DFT results

RuCo₃Al₄ in P4/mmm, #123; GGA-PBEsol; volume 11.8 Å³/atom
FeSi in Pm-3m, #221, under biaxial strain of +2% in the (111) plane; GGA-PBEsol; volume 10.4 Å³/atom